Calculated properties

With r²SCAN, we obtain for the point defect Vac_Sn (q = 0) in PtSnTe in Pca2_1 (24-atom cell, from the pure elements) a defect formation enthalpy ΔH_f of 3.1 eV.
With r²SCAN, we obtain for Ru2CoAl3 in P-3m1 a cell parameter a of 4.152 Å and a cell length c of 5.092 Å.
Calculations on the Cl6CrNaTl2 (11-20) surface in P-3m1 (10.3 Å film) with HSE06 yield a mean nearest-neighbor separation of 2.549 Å, an extent of the slab's atomic coordinates along the surface normal of 10.24 Å and a smallest interatomic separation of 2.324 Å.
With HSE06, we obtain for the AlCo2Zr (110) surface in Fm-3m (4.2 Å film) (remark: doubtful: it includes the strain energy of another functional's geometry) a surface energy σ of 2.0 J/m2.
With GAM, we obtain for the point defect Vac_In (q = 0) in In2Mg9Sn in P4/mmm (24-atom cell) an average DOS within approximately ±0.4 eV of the Fermi level of 0.425 states/eV per atom.
Calculations on the point defect As_O (next to 1 Ga and 1 Ta) in Ba4GaO8Ta in Cmmm (1 in 24) with PBEsol yield a total spin moment m_s of the cell of 1 Bohr magnetons and a largest atomic spin magnetic moment of 0.321 Bohr magnetons.
Calculations on the point defect Br_Se in ordered ScSe0.5S0.5 in P6_3/mmc (1 in 8) with HSE03 yield an average DOS within approximately ±0.4 eV of the Fermi level of 0.356 states/eV per atom.
Calculations on Ba8Bi5Se in I-4 with TPSS yield an average DOS within approximately ±0.4 eV of the Fermi level of 0.680 states/eV per atom.
With PBEsol, we obtain for Mg2N3Ta in C2/c an electron effective mass m* of 0.58 m_e.
Calculations on the point defect Va_Rb (q = 0) in Br3RbV in P6_3/mmc (30-atom cell) with LDA (remark: doubtful: the moment doesn't fit the electron count, so bands are partly filled on this k-mesh) yield a computed energy gap between occupied and unoccupied states of 0.000 eV.
With r²SCAN, we obtain for the point defect P_Ge in Ge2Se3SnY6 in P-1 (1 in 6) a cell parameter a of 4.150 Å, a unit cell dimension b of 8.386 Å, a cell length c of 9.341 Å, an average of the 6 shortest interatomic distances from the doping site of 2.862 Å and an atomic volume change ΔΩ/Ω_0 of -0.716 %.
With PBEsol, we obtain for a neutral Ir-on-Zn antisite in Sr2IrZn in R3m (28-atom cell, from the pure elements) a defect formation enthalpy ΔH_f of 0.3 eV.